First-principles data

compound & case & method & remark & result \\
\hline
the asymmetric 27.8° grain boundary (2 -8 7)/(-10 4 1) (Σ13) in fcc Al & - & r2SCAN meta-GGA & - & site-to-nucleus distance of the largest interstitial site 2.24 Å \\
Ir_Si defect in the terminating Si plane of the C54 TiSi$_{2}$(111) surface & axes chosen so that a < b < c & rev-vdW-DF2 & this method missed its lab check on pure metals; the clean surface is partly reconstructed & substitution energy E$_{sub}$ (Ir on the Si site, elemental solid reference states) 0.75 eV; energy of segregation from the corresponding site 4.4 Å deep to this site (negative if favorable) 0.16 eV \\